DFT results

Compound & Case & Functional & Remark & Result \\
\hline
α-Al₃Y & grain-boundary-free, perfectly rough surfaces (p = 0), orientationally averaged & RPBE + a Boltzmann size-effect model & not checked against measurements; its bulk resistivity comes from a calculation that missed its lab check & thin-film resistivity at 295 K and 5 nm thickness 41.5 uOhm cm; thin-film resistivity at 295 K and 10 nm thickness 31.4 uOhm cm; thin-film resistivity at 295 K and 20 nm thickness 25.9 uOhm cm; thin-film resistivity at 295 K and 50 nm thickness 22.6 uOhm cm \\
Ti_Ru in a-Ru₃₇Ta₃₇N₂₆ & averaged over sites & r2SCAN meta-GGA & not checked against measurements; a learned potential made the glass; some hops differ from the host atom's; only 1 site gave a value; sites were chosen for an easy hop of the host's atom & attractive interaction energy with a neighbouring Ru vacancy (negative if repulsive) 0.32 eV; difference in vacancy-mediated diffusion activation energy from Ru self-diffusion, taken as barrier difference less vacancy binding energy -1.66 eV \\